DFT-r2SCAN predicts that an O atom (bonded to 3 In; 3.21 Å from the defect) at an O vacancy (charge 0; the missing O was bonded to 2 In and 2 Zn; nearest metals In at 1.6 Å, Zn at 1.8 Å, In at 2.3 Å, Zn at 2.5 Å and Zn at 3.4 Å) in amorphous InGaZnO_x (In/Ga/Zn molar ratio 2/1/3) (remark: such values missed their lab check; a learned potential made the glass) has a ¹⁷O quadrupole coupling C_Q (eQV_zz/h) of 4.66 MHz and an electric-field-gradient (EFG) asymmetry η of 0.20.

DFT-r2SCAN predicts that an O atom (bonded to 3 Ga; 2.61 Å from the defect) at an O vacancy (charge +2; the missing O was bonded to 2 Ga and 1 Zn; nearest metals Ga at 2.1 Å, Ga at 2.5 Å, Zn at 2.6 Å, Ga at 2.9 Å and Ga at 3.3 Å) in non-crystalline Ga-Zn oxide of metal composition Ga:Zn = 5:1 (remark: such values missed their lab check; a learned potential made the glass; includes a lasting rearrangement of the glass) has a ¹⁷O quadrupole coupling C_Q (eQV_zz/h) of -4.57 MHz and an electric-field-gradient (EFG) asymmetry η of 0.62.

PBEsol on r2SCAN geometries gives interstitial F (2.4 Å into the electrode from the electrode's outer plane; nearest its centre are F at 0.0 Å, Ti at 2.1 Å and Ti at 2.2 Å) in a stack of monoclinic ZrO2(010) between TiN(001) electrodes with 5.5 more O per nm² (remark: atoms' shifts narrowly missed their lab check; one small model of the interface; includes a wider rearrangement of the stack; atoms move off their sites) a defect-induced N 1s core-level binding-energy shift without final-state effects, for an individual atom 3.1 Å from the defect centre of -0.36 eV and a defect-induced Ti 2p core-level binding-energy shift without final-state effects, for an individual atom 3.1 Å from the defect centre of -0.62 eV.

ωB97X-D3(BJ) gives the transition state of the gas-phase protolysis VCl4 + H2O2 → V(OOH)Cl3 + HCl (doublet path) a magnitude of the imaginary vibrational frequency of 825 1/cm, a total Hirshfeld charge of the reactant 1 fragment of -0.18 e and a net spin population (α − β) on the first reactant moiety of 1.00.

r2SCAN+rVV10//rev-vdW-DF2 gives the reaction SiCH3* → CH3* + Si* on Pt(111) (remark: the same calculation in rev-vdW-DF2 missed its lab check) an E_a from the adsorbed reactant of 1.65 eV.

RPBE//rev-vdW-DF2 predicts that *O3 → *O2 + *O on Rh(111) predosed with oxygen to 9.9 atoms nm⁻² (supercell area of 1.01 nm²) (remark: not checked against measurements; the layer rearranges into a higher form than its reference, and a lower one may exist; it may split as it lands; the search may have missed a lower arrangement of the layer) has a Δ_rE for separately adsorbed species of -1.25 eV.

rev-vdW-DF2 predicts that the reaction CH3CH2CH3* → CH3CH2CH2* + H* on Co/Si-terminated CoSi2(110) has a C-H separation at the saddle point for the dissociating bond of 1.70 Å, an abs(ν_imag) at the TS, rigid slab of 796 1/cm, a transition-state net Bader charge of the adsorbate of -0.25 e and a ZPE correction to E_a,fwd of -0.11 eV.

r2SCAN+rVV10 gives I/Ge(100), coverage 9.4 I nm⁻², adsorbed on the clean p(2×2) buckled-dimer reconstruction (1.28 nm² supercell) (remark: a rebuilt layer, which a real surface needn't reach) a q_I from Bader charge analysis, averaged over added I with 1 Ge in the first coordination shell of -0.31 e and a ⟨d(I–Ge)⟩ for added I bonded to 1 Ge of 2.564 Å.